Calculations on the reactant complex of the gas-phase protolysis Ru(EtCp)(dmpd) + HCOOH → Ru(HCOO)(dmpd) + EtCpH (singlet; EtCpH: 1-ethylcyclopentadiene, dmpd: 2,4-dimethylpentadienyl) with PBE0-D3(BJ)//ωB97X-D3(BJ) (remark: not checked against measurements) yield an enthalpy relative to the separated reactants at 298 K of -40.4 kJ mol⁻¹.
Calculations on the product complex of the gas-phase protolysis Zr(N(CH3)2)4 + CH3OH → Zr(N(CH3)2)3(CH3O) + HN(CH3)2 (singlet) with PW6B95-D3(BJ)//ωB97X-D3(BJ) (remark: not checked against measurements) yield an enthalpy relative to the separated reactants at 298 K of -130.3 kJ mol⁻¹.
With ωB97M-V//ωB97X-D3(BJ), we obtain for the reactant complex of the gas-phase ligand exchange Ir(EtCp)(CO)2 + Al(CH3)3 → Ir(CH3)(CO)2 + Al(EtCp)(CH3)2 (spin multiplicity 1) (remark: not checked against measurements) an enthalpy relative to the separated reactants at 298 K of -70.5 kJ mol⁻¹.
With ωB97M-V//ωB97X-D3(BJ), we obtain for the exit-channel complex of the gas-phase IrCl3 + SiCl3 → IrCl2 + SiCl4 abstraction (quartet) (remark: not checked against measurements; strong spin-orbit coupling is left out) an enthalpy relative to the separated reactants at 298 K of -250.4 kJ mol⁻¹.